r²SCAN+rVV10 gives a metal-ferroelectric-metal stack of (111)-oriented Pca2_1 Hf0.5Zr0.5O2 and Rh(111) electrodes at zero bias (6 cation planes thick, ordered alloy, fcc Rh strained to fit the film, abrupt single-domain model, polarization counted from cubic fluorite, with 1/2 O removed and 1/2 F added for each outermost cation at its top interface, polarized away from the top interface, at the interface that the polarization points toward) (remark: not checked against measurements) a 2D density of Hf(film)···Rh(electrode) close contacts of 13.3 per nm², a shortest Hf(film)–Rh(electrode) distance of 2.88 Å and a mean contact distance between the film's hafnium and the electrode's rhodium atoms of 3.23 Å.